formula & case & functional & remark & areal density of contacts from the film's Mg to the electrode's Zr [per nm²] & shortest length of contacts from the film's Mg to the electrode's Zr [Å] & mean length of contacts from the film's Mg to the electrode's Zr [Å] \\
\hline
a shorted capacitor of wurtzite Zn0.67Mg0.33O (0001) between N-ended ZrN(111) electrodes & 8 cation planes thick, ordered alloy with zigzag chains of the rarer cation, rock-salt ZrN strained to fit the film, abrupt single-domain model, at the interface that the polarization points away from & r2SCAN+rVV10 & not checked against measurements; an electrode reconstructed & 3.7 & 3.02 & 3.02 \\